NbMoSe4 (Pmma), Fe substituting for Nb, 25% Fe / rVV10 / electronic DOS in a window of about ±0.4 eV centered on the Fermi energy: 0.440 states/eV per atom / spin polarisation near the Fermi level: 11.04 % / M_tot per cell: 0.651 μB / maximum spin magnetic moment on a single atom: 0.754 μB
monoclinic Ti₃VO₈ (C2/m), neutral O vacancy defect (Va(O)) (site 1 of 3), 36-atom cell / GGA-PBEsol (remark: doubtful) / electronic DOS in a window of about ±0.4 eV centered on the Fermi energy: 0.371 states/eV per atom / spin polarisation near the Fermi level: 76.17 %